[scalar-relativistic ωB97M-V] an isolated pair of neutral Ca and Se atoms, lowest electronic state found, relative to the separate atoms (remark: not checked against measurements): interaction energy ΔE_int at 0.25 Å = 7495.9 eV, interaction energy ΔE_int at 0.3 Å = 4874.5 eV, interaction energy ΔE_int at 0.35 Å = 3357.4 eV, interaction energy ΔE_int at 0.4 Å = 2414.8 eV, interaction energy ΔE_int at 0.45 Å = 1730.1 eV, interaction energy ΔE_int at 0.5 Å = 1242.6 eV
[scalar-relativistic Hartree-Fock] pair of neutral Ga and Bi atoms in vacuum, most stable electronic state found, E = 0 for the dissociated atoms (remark: not checked against measurements; lacks spin-orbit coupling, which matters here): interaction energy ΔE_int at 1.8 Å = 7.784 eV, interaction energy ΔE_int at 2 Å = 3.317 eV, interaction energy ΔE_int at 2.2 Å = 1.135 eV, interaction energy ΔE_int at 2.4 Å = 0.229 eV
[scalar-relativistic MP2] pair of neutral W and Bi atoms in vacuum, most stable electronic state found, E = 0 for the dissociated atoms (remark: not checked against measurements; lacks spin-orbit coupling, which matters here): interaction energy ΔE_int at 1.2 Å = 151.3 eV, interaction energy ΔE_int at 1.3 Å = 100.3 eV, interaction energy ΔE_int at 1.4 Å = 66.31 eV, interaction energy ΔE_int at 1.6 Å = 28.41 eV, interaction energy ΔE_int at 1.8 Å = 10.73 eV, interaction energy ΔE_int at 2 Å = 2.659 eV
[scalar-relativistic r2SCAN] pair of neutral O and Tc atoms in vacuum, most stable electronic state found, E = 0 for the dissociated atoms (remark: not checked against measurements; r2SCAN's free Tc atom has a configuration that isn't the lowest in CCSD(T)): interaction energy ΔE_int at 0.8 Å = 113.1 eV, interaction energy ΔE_int at 0.9 Å = 61.26 eV, interaction energy ΔE_int at 1 Å = 32.48 eV, interaction energy ΔE_int at 1.1 Å = 15.94 eV, interaction energy ΔE_int at 1.2 Å = 6.223 eV, interaction energy ΔE_int at 1.3 Å = 0.595 eV
[scalar-relativistic ωB97M-V] pair of neutral Pd and Tl atoms in vacuum, most stable electronic state found, E = 0 for the dissociated atoms (remark: not checked against measurements): interaction energy ΔE_int at 0.4 Å = 8280.9 eV, interaction energy ΔE_int at 0.45 Å = 5778.4 eV, interaction energy ΔE_int at 0.5 Å = 4160.2 eV, interaction energy ΔE_int at 0.6 Å = 2313.9 eV, interaction energy ΔE_int at 0.7 Å = 1337.1 eV, interaction energy ΔE_int at 0.8 Å = 790.4 eV
[scalar-relativistic Hartree-Fock] pair of neutral N and Ag atoms in vacuum, most stable electronic state found, E = 0 for the dissociated atoms (remark: not checked against measurements): interaction energy ΔE_int at 0.45 Å = 919.2 eV, interaction energy ΔE_int at 0.5 Å = 683.1 eV, interaction energy ΔE_int at 0.6 Å = 375.1 eV, interaction energy ΔE_int at 0.7 Å = 209.8 eV, interaction energy ΔE_int at 0.8 Å = 122.5 eV, interaction energy ΔE_int at 0.9 Å = 74.80 eV
[scalar-relativistic ωB97M-V] pair of neutral K and Ta atoms in vacuum, most stable electronic state found, E = 0 for the dissociated atoms (remark: not checked against measurements): interaction energy ΔE_int at 0.7 Å = 597.7 eV, interaction energy ΔE_int at 0.8 Å = 362.9 eV, interaction energy ΔE_int at 0.9 Å = 225.7 eV
[scalar-relativistic LDA] an isolated pair of neutral Cr and Sb atoms, lowest electronic state found, relative to the separate atoms (remark: not checked against measurements): interaction energy ΔE_int at 2.2 Å = -2.279 eV, interaction energy ΔE_int at 2.4 Å = -2.580 eV
[scalar-relativistic MP2] pair of neutral Cr and Rh atoms in vacuum, most stable electronic state found, E = 0 for the dissociated atoms (remark: not checked against measurements): interaction energy ΔE_int at 0.7 Å = 536.8 eV, interaction energy ΔE_int at 0.8 Å = 301.4 eV, interaction energy ΔE_int at 0.9 Å = 175.1 eV, interaction energy ΔE_int at 1 Å = 103.2 eV, interaction energy ΔE_int at 1.1 Å = 59.90 eV, interaction energy ΔE_int at 1.2 Å = 33.22 eV
[scalar-relativistic r2SCAN] pair of neutral Y and Hf atoms in vacuum, most stable electronic state found, E = 0 for the dissociated atoms (remark: not checked against measurements): interaction energy ΔE_int at 0.35 Å = 9490.2 eV, interaction energy ΔE_int at 0.4 Å = 6501.4 eV, interaction energy ΔE_int at 0.45 Å = 4581.9 eV, interaction energy ΔE_int at 0.5 Å = 3261.1 eV, interaction energy ΔE_int at 0.6 Å = 1700.2 eV, interaction energy ΔE_int at 0.7 Å = 960.0 eV
[scalar-relativistic CCSD(T)] pair of neutral Li and Ne atoms in vacuum, most stable electronic state found, E = 0 for the dissociated atoms (remark: not checked against measurements): interaction energy ΔE_int at 2 Å = 0.216 eV, interaction energy ΔE_int at 2.2 Å = 0.169 eV, interaction energy ΔE_int at 2.4 Å = 0.134 eV, interaction energy ΔE_int at 2.6 Å = 0.104 eV, interaction energy ΔE_int at 2.8 Å = 0.078 eV
[scalar-relativistic PBE0] pair of neutral He and Mn atoms in vacuum, most stable electronic state found, E = 0 for the dissociated atoms (remark: not checked against measurements): interaction energy ΔE_int at 0.25 Å = 749.6 eV, interaction energy ΔE_int at 0.3 Å = 493.6 eV, interaction energy ΔE_int at 0.35 Å = 335.3 eV, interaction energy ΔE_int at 0.4 Å = 234.6 eV, interaction energy ΔE_int at 0.45 Å = 168.9 eV, interaction energy ΔE_int at 0.5 Å = 124.8 eV